| compound | system | functional | remark | weight of the assigned motion in the band [%] |
|---|---|---|---|---|
| α-cristobalite SiO₂(101) with a single-silanol density of 4.9 nm⁻² | band of the Hf-O stretch of OH bonded to Hf (one mode per cell) at the reacting site before the step Hf-O-H* + SiH3(NiPr2) → Hf-O-SiH3* + HNiPr2 (earlier: HfCl4 binds at O-H and loses Cl as HCl, then H2O replaces the grafted group's Cl with OH, releasing HCl (three times)), cell covering 1.6 square nanometres | r2SCAN+rVV10 | less sure, as it couples to atoms that were held | 72 |